Q: What does r2SCAN give for Ir2BeGa (Fm-3m)?
A: The formation energy per atom is -0.53 eV atom⁻¹.

Task: estimate the r²SCAN+rVV10 result for RhTeBr (C2/m).
Answer: V/N 25.1 Å³/atom

Task: estimate the r2SCAN result for Li2AgSb (F-43m).
Answer: magnetic moment 0.00 μB/atom

Q: What does r2SCAN give for Cs2CaSiO4 (Pmn21)?
A: The V/N is 19.9 Å³/atom.

Q: What does r2SCAN give for Ti4CoGa5 (P4/mmm)?
A: The maximum atomic magnetic moment μ_max is 0.74 μB, the saturation magnetic polarisation Js is 0.00 T, the magnitude of the spin polarization at the Fermi level is 0.0 % and the FM stabilisation energy against the most favourable competing order is -1 meV per magnetic atom.

Task: estimate the r2SCAN result for BaAl4 (I4/mmm).
Answer: computed bandgap 0.00 eV

Task: estimate the r2SCAN result for Li2HgSiO4 (I-42m).
Answer: density ρ 5.75 g/cc and cohesive energy (E_coh) 4.59 eV atom⁻¹

Task: estimate the Boltzmann equation in PET-OMat, on a structure that the potential relaxed and DFT didn't result for Cu3VTe2S2 (P-42m) (temperature: 300).
Answer: direction-averaged lattice thermal conductivity at 300 K from the phonon BTE with a machine-learning interatomic potential 2.87 W/m·K, BTE-calculated κ_latt in the direction of easiest heat flow at 300 K (ML interatomic potential) 3.16 W/m·K, lowest directional lattice thermal conductivity at 300 K from the Boltzmann transport equation with a machine-learning interatomic potential 2.31 W/m·K, κL,max/κL,min at 300 K (MLIP, BTE) 1.37, average isotopically pure lattice thermal conductivity at 300 K (BTE, machine-learning potential) 2.91 W/m·K and mean frequency-normalised phonon linewidth at 300 K from MLIP-based Boltzmann transport 2.1 %

Task: estimate the r2SCAN result for LaSiAsO6 (P312).
Answer: magnetic moment 0.00 μB/atom

Task: estimate the r2SCAN result for RbBi (Pmma).
Answer: flat-surface absorptance averaged over the solar spectrum 62 %, −ε′/ε″ (1550 nm) 0.00, optical reflectivity at a wavelength of 1550 nm 25 %, ΔR between polarizations at 1550 nm 32 points and ratio of the second-largest to the largest principal plasma energy 0.69

Task: estimate the r²SCAN+rVV10, for the best-conducting or the mean polarisation result for Ba3Mg2Au2Te2 (R-3m).
Answer: threshold energy for interband transitions to give ε″ = 1 (most conductive or averaged polarisation) 0.38 eV and lowest plasmon energy (best-conducting or mean polarization) 1.82 eV

Task: estimate the r2SCAN result for BaNi2Al9 (P6/mmm).
Answer: V/N 17.8 Å³/atom

Task: estimate the r²SCAN+rVV10 result for Fe3Rh2Ga (P-3m1).
Answer: formation energy per atom -0.34 eV atom⁻¹

Task: estimate the r2SCAN result for MgS2 (Pa-3).
Answer: density ρ 2.58 g/cc, E_compound − E_competing phases 5 meV per atom and cohesive energy (E_coh) 3.65 eV atom⁻¹

Task: estimate the r²SCAN, for one domain at 0 K result for HoCuSnCl6 (R3).
Answer: absolute c-axis piezoelectric strain coefficient d33 45.3 pC/N

Task: estimate the r²SCAN+rVV10 with independent particles and HSE06's gap, where absorption reaches 1 per μm result for ScIn2Cl4F (P4/mmm).
Answer: threshold energy hν for an absorption coefficient of 1 per micron 2.68 eV

Q: What does r²SCAN+rVV10 give for InI2F (Cmcm)?
A: The V/N is 38.1 Å³/atom.

Q: What does r2SCAN give for Na2InReO6 (P2_1/c)?
A: The density ρ is 6.25 g/cc, the E_compound − E_competing phases is 71 meV per atom and the cohesive energy (E_coh) is 4.78 eV atom⁻¹.

Task: estimate the r²SCAN+rVV10 result for Ba8(BrO3)(O2)2Br11 (Cm).
Answer: V/N 28.6 Å³/atom

Task: estimate the r²SCAN+rVV10 result for Tl2HfSe3 (P2_1/m).
Answer: B 35 GPa, shear modulus 18 GPa and E 46 GPa

Task: estimate the PBEsol result for IrZn (P-6m2).
Answer: electron-phonon resistivity at 300 K 8.8 μΩ·cm

Task: estimate the r²SCAN, of the electrons alone, at long wavelengths result for PbLuCuSe2S (Pnma).
Answer: refraction index 2.931 and double refraction 0.108

Q: What does DD-r²SCANH with spin-orbit coupling give for α-niobium oxide phosphate?
A: The computed bandgap is 6.19 eV.

Q: What does r2SCAN give for Al4Sb2O9 (P-3c1)?
A: The density ρ is 4.31 g/cc, the E_compound − E_competing phases is 33 meV per atom and the cohesive energy (E_coh) is 5.66 eV atom⁻¹.